First-principles data

crystal & system & functional & remark & Ir 4f7/2 core-electron binding energy (CEBE) from E$_{F}$ on a scale anchored to one measured line [eV] & XPS chemical shift of Ir 4f7/2 from the substrate component [eV] \\
\hline
Ir(111) surface with a 1/4 ML (2×2) oxygen overlayer in fcc hollow sites & surface Ir atom (bonded to H and 9 Ir, and to Si of the adsorbate; 1.1 Å below the adsorbate-free surface's top heavy atom; one of 2 alike) beside reacted SiH3(NiPr2) (split into C6H14NSi (on Ir and O), 2 × H (on Ir) and OH (with O from the slab, with no bond to the surface)), coverage 0.98 per nm² & RPBE ΔSCF on r2SCAN+rVV10 geometries & its lab check passed, but had no case like this; other products may be lower & 60.63 & -0.18 \\